## Y4Ag3Ga [R-3m]
r2SCAN meta-GGA results
DOS at the Fermi level: 0.69 per eV per atom

## In5Sc4Zn2 [P2/m]
r2SCAN meta-GGA results
DOS at the Fermi level: 0.62 per eV per atom

## Ti6CuP2 [P-62m]
r2SCAN meta-GGA results
DOS at the Fermi level: 0.70 per eV per atom

## Ge2Ir7La3 [R-3m]
r2SCAN meta-GGA results
DOS at the Fermi level: 0.67 per eV per atom

## Cr3O5 [C2/c]
r2SCAN+U results
DOS at the Fermi level: 0.14 per eV per atom

## Ir2Rh3Zn [P4/mmm]
r2SCAN meta-GGA results
DOS at the Fermi level: 1.07 per eV per atom

## La6P2SeS3 [C2/m]
r2SCAN+rVV10 results
DOS at the Fermi level: 0.40 per eV per atom

## Rb3TlNp2Te6 [C2/m]
r2SCAN+rVV10 results
DOS at the Fermi level: 0.26 per eV per atom

## AlAuY2 [P4/mmm]
r2SCAN meta-GGA results
DOS at the Fermi level: 0.47 per eV per atom

## Au7Ba2Ga12 [P-3]
r2SCAN meta-GGA results
DOS at the Fermi level: 0.37 per eV per atom

## anti-Th3P4-type As3Pr4
r2SCAN+rVV10 results
DOS at the Fermi level: 0.96 per eV per atom

## Ca5InMg2 [Pbam]
r2SCAN meta-GGA results
DOS at the Fermi level: 0.76 per eV per atom